First-principles data

Zr4CN2 (I-4m2) by PBEsol → density of states within about 0.4 eV of the Fermi energy 0.516 states/eV per atom
MnCrS₄ (P-3m1, #164), 2/2 superlattice by rev-vdW-DF2 → density of states within about 0.4 eV of the Fermi energy 0.337 states/eV per atom, spin polarisation near the Fermi level 59.99 %, maximum site-projected spin moment 1.141 μB
Pt4NiCu3 (P4/mmm) by LDA → density of states within about 0.4 eV of the Fermi energy 1.070 states/eV per atom, spin polarisation near the Fermi level -10.95 %, maximum site-projected spin moment 0.651 μB, MCA energy (positive for easy-axis anisotropy) -0.108 meV atom⁻¹, MAE per unit volume (positive for easy-axis anisotropy) -1.346 MJ/m³, element-resolved orbital moment for the most magnetic element 0.019 μB
La₂AgAuIn₆ (P4mm, #99), 2/2 superlattice by PBEsol (remark: doubtful: differences from other cells or methods may come from unequal k-meshes, smearings or other settings) → density of states within about 0.4 eV of the Fermi energy 0.354 states/eV per atom